Computed values

Na4Ni3Pd3 (Cm) by HSE06 → mean density of states in a window of roughly ±0.4 eV centred on EF 0.231 states/eV per atom, spin polarisation near the Fermi level -11.09 %, maximum site-projected spin moment 1.043 μB
CaNiOS (Cmc21) by TASK → mean density of states in a window of roughly ±0.4 eV centred on EF 0.802 states/eV per atom
orthorhombic Co2RhNi3Cd6 (Immm) by HSE06 → mean density of states in a window of roughly ±0.4 eV centred on EF 0.338 states/eV per atom, spin polarisation near the Fermi level -5.23 %, maximum site-projected spin moment 1.973 μB
monoclinic LuWO4 (P2/c), +0.8% equibiaxial strain in (010) by r2SCAN+D3(BJ) → mean density of states in a window of roughly ±0.4 eV centred on EF 0.407 states/eV per atom, elastic strain energy 1.435 meV per atom, average in-plane stress (tensile positive) 2.380 GPa